First-principles data

The point defect B_i in cubic cobalt monosilicide (P2_13, no. 198) (P_B2H6 = P_H2 = 1 bar, solid solution only, compounds not considered) was studied in r2SCAN (remark: not checked against measurements), where its log₁₀ solubility of B (B/host atomic ratio) at 100 °C equals -34.4, its log₁₀ solubility of B (B/host atomic ratio) at 400 °C equals -17.0 and its log₁₀ solubility of B (B/host atomic ratio) at 800 °C equals -8.8.

An ordered monolayer of the silanetriol C10H7F17O3Si (O-H* + R-Si(OH)3 → O-Si(OH)2R* + H2O, R = 1H,1H,2H,2H-perfluorodecyl) on α-quartz SiO2(10-10) with 7.6 vicinal silanols per nm² (2.55 molecules per nm², 2 per cell) was studied in optB88-vdW on rev-vdW-DF2 geometries (remark: this kind of calculation missed its lab check; such changes were mostly too negative; the silanes aren't cross-linked), where its change in work function after coating, taken as the vacuum-level step with band bending neglected equals 0.21 eV.

Within HSE06-D3(BJ)//r²SCAN+rVV10, the etch step (*Si)2(*SiF)Si• + SF4(g) → (*Si)2(*SiF)SiF + SF3(g) (the dangling bond taking F from SF4) on (2×1) Si(100) with one fluorine atom chemisorbed on each atom of the surface dimers (supercell cross-section 1.18 nm²) (remark: this method missed its lab check on barriers; semilocal DFT tends to lower or remove radicals' barriers) is found to have an intrinsic activation barrier (referenced to the adsorbed reactants) of 0.31 eV, a TS energy relative to isolated reactants of 0.06 eV and a reverse barrier from an intermediate of 1.92 eV.

The band of the rock of CH3 bonded to Ru and Si (the 3rd highest in wavenumber of 3 such; 2 modes per cell) at the reacting site before the step SiMe3* → SiMe2* + Me* (earlier: SiMe3(NMe2) dissociates at its bond to NMe2) on adsorbate-free Ru(0001) (supercell cross-section 1.0 nm²) was studied in r²SCAN+rVV10 (remark: such values missed their lab check in r2SCAN+rVV10), where its ν̃_harm of the band's lowest-wavenumber component equals 686 cm^-1 and its highest harmonic normal-mode frequency within the band equals 709 cm^-1.